Computed values

Crystal & Functional & K 3p orbital occupancy per atom & Band center ε_3p − E_VBM of occupied K states [eV] & V 3d orbital occupancy per atom & Band center ε_3d − E_VBM of occupied V states [eV] & O 2p orbital occupancy per atom & Band center ε_2p − E_VBM of occupied O states [eV] \\
\hline
K2O8V3 fresnoite & r2SCAN+U & 6.0 & -12.95 & 3.0 & -4.62 & 4.8 & -3.91 \\